Calculated properties

Formula	Space group	System	Theory	Remark	Result
reaction Ru(dmbd)(CO)3(g) + 3 HCHO(g) → Ru(s) + CH3CCH(g) + 3 C2H4(g) + 3 CO2(g)	-	dmbd: 2,3-dimethylbutadiene	ωB97M(2) with measured sublimation enthalpies	the same calculation in ωB97M-V missed its lab check	reaction enthalpy at 298 K 0.03 eV
rutile GeO2	P42/mnm	vacancy of Ge, charge -3, spin 1/2, about C1 symmetry, nucleus: O with 2 Ge at 1.77 Å, 2.78 Å from the atom with the most spin	PBEsol on HSE06 geometries	-	isotropic ¹⁷O hyperfine coupling a -5.30 MHz; axial ¹⁷O hyperfine coupling b (A∥ = a + 2b) -8.42 MHz; quadrupole coupling eQVzz/h of ¹⁷O -6.21 MHz; net spin on the atom (in its Voronoi cell) 0.054 electrons
second transition state in the aqueous cleavage of the P-O bond of PO(OH)2-OSi(OH)3 (a cluster model of phosphosilicate glass) by HF2⁻	-	3 further explicit waters, etchant at 1 mol/L, associative path; at this point: P-O breaks and 3 H transfers	ωB97M-V/SMD//B3LYP-D4	-	P-O Wiberg bond order (bond to the leaving group) 0.30; intrinsic atomic orbital charge on the central P 2.26 e; intrinsic atomic orbital charge on the leaving O -0.99 e
gas-phase dissociation InCl2(NMe2) → InCl2 + NMe2	-	-	ωB97M-V//ωB97X-D3(BJ)	not checked against measurements	bond dissociation energy at 0 K 2.37 eV
amorphous In-Ga-Zn-O (In:Ga:Zn = 3:1:2)	-	O atom (bonded to 2 Ga and 1 Zn; 2.56 Å from the defect) at an O vacancy holding two H (charge 0; as two H on metals; the missing O was bonded to 2 In and 1 Ga; nearest metals In at 1.8 Å, Ga at 2.1 Å, In at 2.4 Å, Ga at 3.1 Å and Zn at 3.4 Å)	r2SCAN	not checked against measurements; a learned potential made the glass; includes a lasting rearrangement of the glass; with the core hole its sign may differ	initial-state O 1s binding-energy shift (relative to its element's mean in the defect-free film) 0.03 eV; initial-state O 1s binding-energy shift (relative to the same atom without the defect) -0.07 eV
tetragonal (P42/nmc) Hf₀.₅Zr₀.₅O₂:Fe with Fe at a cation-site fraction of 6.25% and compensating V_O at an O-site fraction of 1.56%	-	zero stress, one Hf₁₅Zr₁₅Fe₂O₆₃ special quasirandom structure (SQS)	PBEsol	the same calculation in r2SCAN+rVV10 missed its lab check; the cell is held, and may deform if free; linear only in small fields; functionals disagree widely	mean static permittivity (at fixed strain) 50.3; lowest principal static permittivity (at fixed strain) 21.2; middle principal static permittivity (at fixed strain) 57.6; highest principal static permittivity (at fixed strain) 72.2
gaseous TaH	-	name: tantalum monohydride	binary-encounter-Bethe (BEB) theory on Hartree-Fock orbitals with an ωB97M-V threshold	not checked against measurements; its ionization threshold is unsure; Hartree-Fock's electronic state may differ from DFT's; a ground state's spin is unsure	total electron-impact ionization cross section at 50 eV 6.77 Å²; total electron-impact ionization cross section at 70 eV 6.56 Å²; total electron-impact ionization cross section at 100 eV 5.99 Å²; total electron-impact ionization cross section at 200 eV 4.43 Å²; total electron-impact ionization cross section at 500 eV 2.49 Å²; total electron-impact ionization cross section at 1000 eV 1.49 Å²
InGaZnO₄ in a low-density amorphous state at 5.53 g/cm³	-	O atom (bonded to 1 In, 1 Ga and 2 Zn at 1.86 to 2.29 Å), pristine structure from quench run 5	HSE06 on r2SCAN geometries	such values missed their lab check; a learned potential made the glass	quadrupole coupling C_Q of ¹⁷O -3.24 MHz
gaseous Mo(SiH3O)2F2	-	-	ωB97M-V//ωB97X-D3(BJ)	-	energy of the singlet relative to the triplet 35.3 kJ/mol
α-cristobalite SiO₂(101) surface with 4.9 single silanols/nm²	-	etch step (*O)HfF3 + HF(g) → *OH + HfF4(g) (HF breaking the last Hf-O back bond; once the site has reacted with 2 HF; Hf in place of the reacting Si atom; the site also has a dative bond to *OH), in-plane cell area of 1.63 nm²	HSE06-D3(BJ)//r2SCAN+rVV10	r2SCAN+rVV10 missed its lab check on barriers; the reference surface relaxed to a lower form	activation barrier (from the adsorbed state) 0.67 eV; transition-state energy (relative to the separated reactants) -0.03 eV; reverse barrier (from the adsorbed products) 0.55 eV; overall barrier (largest rise from any state to a later one, desorption included) 1.67 eV
amorphous TiO2 with 4.1 OH per nm²	-	tetrakis(dimethylamido)titanium adsorbed, 1.46 nm² cell	rev-vdW-DF2//r2SCAN+rVV10	not checked against measurements; one patch of a glass that a learned potential made	molecular adsorption energy (negative if bound) -1.49 eV
SiBCN (amorphous, 8 at% H, model formula Si₂₈B₂₄N₅₄C₈H₁₀)	-	reaction Si-C + H2 → Si-H + H-C of one molecule with one Si-C bond, attack on Si bonded to 2 N and 2 C, cleaving one typical 1.9 Å bond to C that carries 2 B and 2 Si, at 95°, 115° and 130° to that bond	transition-state theory on r2SCAN+rVV10	not checked against measurements; the glass is a bond-switching model; other bonds change too; this glass's gap and easiest reactions may be those of defects; no tunnelling or back reaction	log10 of the rate constant in s⁻¹ (once the molecule is beside the bond, 400 °C) 7.2; log10 of the rate per bond in s⁻¹ (in equilibrium with the gas at 1 bar, 400 °C) -16.6; log10 of the rate constant in s⁻¹ (once the molecule is beside the bond, 900 °C) 9.7; log10 of the rate per bond in s⁻¹ (in equilibrium with the gas at 1 bar, 900 °C) -6.9
amorphous Ga-Zn oxide (Ga:Zn = 2:1)	-	Ga atom (neighbours O at 1.84, 1.86, 1.96 and 1.99 Å; nearest metal Zn at 2.58 Å; 1.98 Å from the defect) at an O vacancy (charge +1; the missing O was bonded to 1 Ga and 2 Zn; nearest metals Zn at 1.5 Å, Ga at 2.0 Å, Zn at 2.8 Å, Ga at 3.0 Å and Zn at 3.1 Å)	r2SCAN	a learned potential made the glass; this form is never the stable one in HSE06	net s spin on the atom (in its PAW sphere) 0.035 electrons; net p spin on the atom (in its PAW sphere) 0.064 electrons; net d spin on the atom (in its PAW sphere) 0.018 electrons
the gas-phase dissociative electron attachment e⁻ + Sb(vinyl)Cl2 → SbCl2⁻ + C2H3	-	-	r2SCAN-D4//ωB97X-D3(BJ)	not checked against measurements; a ground state's spin is unsure	thermochemical threshold energy at 0 K 0.86 eV
ZrO₂:(Lu,Ta) in the polar Pca2₁ phase, on 12.5% and 12.5% of cation sites respectively	-	zero stress, one Zr₂₄Lu₄Ta₄O₆₄ special quasirandom structure (SQS)	r2SCAN+rVV10	not checked against measurements	mean optical permittivity 5.04
bare Si(100) slab with p(2×2) dimer buckling	-	surface Si atom (bonded to 3 Si, and to O of the adsorbate; 0.4 Å below the adsorbate-free surface's top heavy atom) beside reacted Mo(CO)6 (split into C5MoO5 (on Si) and CO (on Si)), surface coverage 0.85 nm⁻²	r2SCAN ΔSCF on r2SCAN+rVV10 geometries	its lab check passed, but had no case like this; other products may be lower	core-level Si 2p3/2 binding energy (from the vacuum level of the adsorbate-free surface, calibrated to one measured line) 105.22 eV; core-level Si 2p3/2 binding-energy shift (relative to the substrate's own line) 0.98 eV; initial-state part of the Si 2p3/2 shift (relative to the substrate's own line) 0.89 eV; final-state (screening) part of the Si 2p3/2 shift (relative to the substrate's own line) 0.09 eV
3C-SiC	F-43m	O on C's site, 3C polytype, charge +1, spin 1/2, about Td symmetry, nucleus: Si with 3 C at 1.84 Å and 1 O at 2.02 Å, with the most spin, mean of 4 alike	PBEsol on HSE06 geometries	the cell is far too small for this state	net spin on the atom (in its Voronoi cell) 0.034 electrons
perovskite LaYO3	-	stress-free, space group Pnma, pseudocubic axes a ≤ b ≤ c	PBEsol on r2SCAN+rVV10 geometries	this method missed its lab check	optical permittivity along a 4.73; optical permittivity along b 4.73; optical permittivity along c 4.49
HfZrO4	Pc	interstitial N, an ordered alloy, in its lowest form at each charge	HSE06	the supercell may bias an open shell's anisotropy; not checked against measurements	change in formation energy at a hydrostatic volume change of -1.5% (charge 0) 151 meV; change in formation energy at a hydrostatic volume change of +1.5% (charge 0) -150 meV; change in formation energy at -2% biaxial strain in the (001) plane (charge 0) 131 meV; change in formation energy at +2% biaxial strain in the (001) plane (charge 0) -123 meV; change in formation energy at -1% strain under uniaxial stress along [100] (charge 0) 33 meV; change in formation energy at +1% strain under uniaxial stress along [100] (charge 0) -33 meV
Zn/Hf co-substituted wurtzite AlN with cation-site fractions of 8.33% Zn and 8.33% Hf	-	film orientation (0001), -1% biaxial strain, Al₄₀Zn₄Hf₄N₄₈ simulation cell, one quasi-random structure	HSE06 on r2SCAN+rVV10 geometries	this method missed its lab check	calculated band gap (counting any defect levels) 3.74 eV
MoAl₅	R3̄c	off-center Cl on Al's site, Wyckoff position 18e (Al)	r2SCAN + defect scattering theory	not checked against measurements	residual resistivity in the dilute limit (averaged over directions) 24.4 μΩ cm per at.%; residual resistivity in the dilute limit (along a) 27.3 μΩ cm per at.%; residual resistivity in the dilute limit (along c) 18.5 μΩ cm per at.%
amorphous In-Ga-Zn oxide (In:Ga:Zn = 4:1:1)	-	In atom (neighbours O at 2.12, 2.19, 2.20, 2.28, 2.30 and 2.31 Å; nearest metal Ga at 3.13 Å; 3.01 Å from the defect) at interstitial H (charge 0; as H on metal; nearest metals In at 2.2 Å, In at 2.6 Å, Ga at 2.6 Å, In at 2.7 Å and In at 3.0 Å)	LAK on r2SCAN geometries	a learned potential made the glass; the structure isn't a minimum in HSE06; the isotropic part lacks core polarization; this form is never the stable one in HSE06	isotropic ¹¹⁵In hyperfine coupling -26.9 MHz; principal ¹¹⁵In hyperfine value (smallest in size) -26.5 MHz; principal ¹¹⁵In hyperfine value (middle in size) -27.1 MHz; principal ¹¹⁵In hyperfine value (largest in size) -27.2 MHz
ruthenium aluminide (RuAl)	Pm3̄m	free-standing 0.63 nm thick (110) film, 3 atomic layers thick, top surface covered by an ordered fluorine overlayer at 7.9 atoms nm⁻², T = 300 K, current ∥ [001]	r2SCAN	not checked against measurements	ballistic conductance per width 7.54 G₀/nm; ballistic conductance per cross-sectional area 0.924 ×10¹⁵ S/m²; ratio to the bulk's ballistic conductance per area 0.729; ratio to the bulk's conductivity (at the same constant relaxation time) 0.552; ratio to the clean film's ballistic conductance (along the same crystal direction) 0.901
gallium arsenide (GaAs)	-	point defect V_As, ground-state structure at each charge state q	r2SCAN	-	relaxation volume (charge -1, Fermi level at the valence band top) -25.3 Å³; relaxation volume (charge -1, Fermi level at the conduction band bottom) -43.1 Å³; slope of the formation energy with tensile biaxial strain in the (001) plane (charge -1, Fermi level at the valence band top, minimum over orientations) 44 meV/%; slope of the formation energy with tensile biaxial strain in the (001) plane (charge -1, Fermi level at the valence band top, maximum over orientations) 306 meV/%; slope of the formation energy with tensile strain under uniaxial stress along [110] (charge -1, Fermi level at the valence band top, minimum over orientations) 22 meV/%; slope of the formation energy with tensile strain under uniaxial stress along [110] (charge -1, Fermi level at the valence band top, maximum over orientations) 150 meV/%